{"compound": "gaseous Co(CO)2(NO)(PH3)", "system": "name: dicarbonyl(nitrosyl)(phosphine)cobalt", "method": "ωB97M-V//ωB97X-D3(BJ)", "remark": "spin-contaminated", "Co 3d weight in the hole orbital created by vertical ionization [%]": 71, "O 2p weight in the hole orbital created by vertical ionization [%]": 7, "P 3p weight in the hole orbital created by vertical ionization [%]": 7, "C 2p weight in the hole orbital created by vertical ionization [%]": 6, "hole-orbital RMS radius (vertical ionisation) [angstrom]": 1.4}